## wurtzite gallium(III) nitride (space group P6$_3$mc), $\mathrm{Mn_{Ga}}$–$\mathrm{Zn_{Ga}}$ pair, charge -1, spin 2, about Cs symmetry, nucleus: Ga with 4 N at 1.95 Å, 3.2 Å from the atom with the most spin, mean of 2 alike
r2SCAN on HSE06 geometries results
⁶⁹Ga quadrupole coupling constant: -2.09 MHz
N↑ − N↓ in the atom's Voronoi cell: 0.005 electrons